Computed values

low-density a-InGaZnO4 (ρ = 5.53 g/cm³), Zn atom (bonded to 4 O; 3.77 Å from the defect) at an O vacancy (charge +2; the missing O was bonded to 3 In; nearest metals In at 2.3 Å, In at 2.4 Å, In at 3.0 Å, Ga at 3.5 Å and In at 3.6 Å); HSE06 on r2SCAN geometries (remark: such values missed their lab check; a learned potential made the glass; includes a lasting rearrangement of the glass; the sign means little, as η is near 1); ⁶⁷Zn NMR quadrupolar coupling parameter C_Q -25.4 MHz